{"compound": "HfCo2Si2", "space_group": "I4/mmm", "system": "averaged over orientations, single crystal with fully diffuse surfaces", "method": "r²SCAN + a Boltzmann size-effect model", "remark": "not checked against measurements; its bulk resistivity comes from a calculation that missed its lab check", "resistivity of a 5 nm wide square wire at 295 K [μΩ·cm]": 43.4, "resistivity of a 10 nm wide square wire at 295 K [μΩ·cm]": 28.8, "resistivity of a 20 nm wide square wire at 295 K [μΩ·cm]": 21.3, "resistivity of a 50 nm wide square wire at 295 K [μΩ·cm]": 16.9}
{"compound": "SiMe3Cl adsorbed on bare monoclinic HfO2(001)", "system": "coverage 0.95 per nm², reacted: split into SiC3H9 (on O) and Cl (on Hf), 1 Si-Cl bond opened", "method": "RPBE-D3//r²SCAN+rVV10", "remark": "not checked against measurements; the surface is metastable, as it has a lower form; other products may be lower", "reactive adsorption energy from the gas (negative if exothermic) [eV]": -2.37}
{"compound": "RuO4 on an otherwise clean Mo(110) surface", "system": "coverage 0.89 per nm², reacted: split into RuO (on Mo) and 3 × O (on Mo), 3 Ru-O bonds opened", "method": "rev-vdW-DF2", "remark": "the same calculation in r2SCAN+rVV10 missed its lab check; other products may be lower", "reactive adsorption energy from the gas (negative if exothermic) [eV]": -11.91}
{"compound": "elemental silicon", "space_group": "Fd-3m", "system": "Al_Si at the 90° Shockley partial, Burgers vector 1/6⟨112⟩, line along ⟨110⟩, glide plane (111), core structure: glide set, with the double-period reconstruction, one defect per 15.4 Å of line", "method": "r²SCAN", "distance between Al and its closest neighboring atom at the core, charge -1 [angstrom]": 2.44, "q_Löwdin(Al) at the dislocation core, defect charge q = -1 [e]": 0.04, "lowest-energy site to core center distance (q = -1) [angstrom]": 4.1, "excess Voronoi cell volume in the defect-free core at its preferred segregation site (charge state -1) [%]": 6.6}
{"compound": "the reaction MoO(NH)Cl* → MoONCl* + H* on Mo/N-terminated β-Mo2N(001)", "method": "RPBE//rev-vdW-DF2", "activation energy (Ea) relative to the adsorbed reactant state [eV]": 0.97}
{"compound": "isolated system of one neutral phosphorus atom and one neutral titanium atom", "system": "lowest electronic state found, relative to the separate atoms", "method": "scalar-relativistic Hartree-Fock", "remark": "not checked against measurements", "interaction energy at a separation of 0.15 Å [eV]": 11378.2, "interaction energy at a separation of 0.2 Å [eV]": 6519.9, "interaction energy at a separation of 0.25 Å [eV]": 4155.2, "interaction energy at a separation of 0.3 Å [eV]": 2830.6, "interaction energy at a separation of 0.35 Å [eV]": 1932.1, "interaction energy at a separation of 0.4 Å [eV]": 1358.4}
{"compound": "AlHI2(ads) → AlHI(ads) + I(ads) on CoAl(110) with mixed Al/Co termination", "method": "rev-vdW-DF2", "remark": "this method missed its lab check; an adsorbate has partly split; the barrier may be too low, as DFT didn't follow the whole path", "activation energy (Ea) relative to the adsorbed reactant state [eV]": 0.21}
{"compound": "Si2N2O", "space_group": "Cmc21", "system": "C on N's site, in its lowest form at each charge", "method": "r²SCAN", "remark": "not checked against measurements", "relaxation volume ΔV_rel of the 0 charge state [Å³]": 5.2}
{"compound": "ruthenium monoaluminide", "space_group": "Pm-3m", "system": "Zn substituting for Al", "method": "RPBE", "remark": "not checked against measurements", "formation energy above that of the most favorable Zn site, at the Ru-rich extreme where the formation energy of a native defect falls to zero [eV]": 0.00, "formation energy above that of the most favorable Zn site, at the Al-rich extreme where the formation energy of a native defect falls to zero [eV]": 1.34, "ΔEf relative to the most stable Zn site (midpoint chemical potentials) [eV]": 0.30}
{"compound": "non-crystalline Al2O3 with 7.2 surface OH groups per square nanometer", "system": "(tert-butyl)phosphine adsorbed, 1.11 nm² cell", "method": "transition-state theory on ωB97M-V//r²SCAN+rVV10", "remark": "not checked against measurements; one patch of a glass that a learned potential made; the slab has a lower form", "Arrhenius parameter Ea of molecular desorption at 250 °C [eV]": 0.82, "log10[k_des,mol (s⁻¹)] at 150 °C": 7.3, "log10[k_des,mol (s⁻¹)] at 250 °C": 9.2, "log10[k_des,mol (s⁻¹)] at 350 °C": 10.5, "log10[k_des,mol (s⁻¹)] at 450 °C": 11.3}
{"compound": "wurtzite beryllium monoxide", "space_group": "P6_3mc", "system": "F interstitial", "method": "DD-RSH-CAM", "remark": "the guest may have taken a host atom's site; this charge state isn't settled", "shortest F–Be bond length, q = +3 [angstrom]": 1.69, "shortest F–Be bond length, q = +2 [angstrom]": 1.63}
{"compound": "Pt8Al21", "space_group": "I4_1/a", "method": "RPBE//rev-vdW-DF2", "ΔHf(298 K), harmonic approximation [eV per atom]": -0.742}